Calculated properties

ferroelectric LiTaO3 (space group R3c), (11-20)-oriented surface; r²SCAN (remark: perhaps lowered by a distortion); surface formation energy: 1.4 J/m2
trigonal CsSn7Se12S2 (space group P-3); r2SCAN+rVV10; volume: 36 A^3/atom
TaRu2Zn (space group Fm-3m); r²SCAN; shear elastic modulus: 96 GPa; Young's modulus E: 255 GPa
Y2CICl (space group P3m1); rev-vdW-DF2; heat of formation: -1.4 eV atom⁻¹